{"compound": "Hf1 O2", "space_group": "P4_2/nmc, tetragonal", "method": "vdW-DF-cx", "bulk modulus K [GPa]": 220, "experimental value": "Hf1 O2 (PbCl2 type, Pnma): bulk modulus = 340 GPa"}
{"compound": "Cs2FBr", "space_group": "P4/mmm", "method": "PET-MAD-S 1.6 (machine-learned potential)", "bulk modulus K [GPa]": 15}
{"compound": "ordered Cd0.5Hg0.5Se", "space_group": "Pmn2_1, orthorhombic", "method": "PET-MAD-S 1.6 (machine-learned potential)", "bulk modulus K [GPa]": 47}
{"compound": "Al2 N7 Y5", "space_group": "R-3m, rhombohedral", "method": "PET-MAD-S 1.6 (machine-learned potential)", "bulk modulus K [GPa]": 171}
{"compound": "Co2 Fe3 Ni1", "space_group": "P2/m, monoclinic", "method": "MACE-MPA-0 (machine-learned potential)", "bulk modulus K [GPa]": 191}
{"compound": "C3 Ge1 Pb4", "space_group": "Cm, monoclinic", "method": "SevenNet-0 (machine-learned potential)", "bulk modulus K [GPa]": 42}
{"compound": "GaBP2", "space_group": "P3m1", "method": "PET-MAD-S 1.6 (machine-learned potential)", "bulk modulus K [GPa]": 112}
{"compound": "Ge1 O8 Si1 W2", "space_group": "Cmmm, orthorhombic", "method": "MACE-MPA-0 (machine-learned potential)", "bulk modulus K [GPa]": 208}
{"compound": "Cd1 Sr1", "space_group": "Pm-3m, cubic", "method": "SevenNet-l3i5 (machine-learned potential)", "bulk modulus K [GPa]": 23}
{"compound": "Ba1 C1 Te1 Zn2", "space_group": "P3m1, trigonal", "method": "PET-MAD-S 1.6 (machine-learned potential)", "bulk modulus K [GPa]": 56}
{"compound": "Co3Ag3Sn2", "space_group": "Pmm2", "method": "MACE-MPA-0 (machine-learned potential)", "bulk modulus K [GPa]": 87}
{"compound": "Ga1 O3 Sc1", "space_group": "P3m1, trigonal", "method": "MACE-MPA-0+D3(BJ) (machine-learned potential)", "bulk modulus K [GPa]": 87}
{"compound": "Hg4 S1 Se1 Te2", "space_group": "P-42m, tetragonal", "method": "Stillinger-Weber (force field)", "bulk modulus K [GPa]": 49}
{"compound": "Mo2 N6 V1 Zr3", "space_group": "P3m1, trigonal", "method": "SevenNet-l3i5 (machine-learned potential)", "bulk modulus K [GPa]": 295}
{"compound": "Ge1 O5 W1", "space_group": "Pm, monoclinic", "method": "MACE-MPA-0 (machine-learned potential)", "bulk modulus K [GPa]": 110}
{"compound": "O4 Sb1 Ta1", "space_group": "Cmmm, orthorhombic", "method": "SevenNet-l3i5 (machine-learned potential)", "bulk modulus K [GPa]": 149}
{"compound": "Na1 P1 Sn1", "space_group": "P6_3mc, hexagonal", "method": "DFT (PBE)", "bulk modulus K [GPa]": 28}
{"compound": "Ba2 O6 Ti1 Zr1", "space_group": "P4mm, tetragonal", "method": "SevenNet-0 (machine-learned potential)", "bulk modulus K [GPa]": 132}
{"compound": "Ge1 Hf1 O7 Sc2", "space_group": "Cm, monoclinic", "method": "MACE-MPA-0 (machine-learned potential)", "bulk modulus K [GPa]": 126}
{"compound": "Ga1 In3 S1 Se3", "space_group": "P3m1, trigonal", "method": "PET-MAD-S 1.6+D3(BJ) (machine-learned potential)", "bulk modulus K [GPa]": 31}
{"compound": "Mn1 O6 Sn2 Zn1", "space_group": "R3, rhombohedral", "method": "PET-OMat-S (machine-learned potential)", "bulk modulus K [GPa]": 135}
{"compound": "Cu1 Ir3 Ni2", "space_group": "P3m1, trigonal", "method": "PET-OMat-S (machine-learned potential)", "bulk modulus K [GPa]": 243}
{"compound": "Li3 Zn1", "space_group": "Fm-3m, cubic", "system": "on the lattice of Li3Au", "method": "DFT (PBEsol)", "bulk modulus K [GPa]": 31}
{"compound": "Al1 In1 P1 Sb1", "space_group": "Pmm2, orthorhombic", "method": "DFT (PBEsol)", "bulk modulus K [GPa]": 60}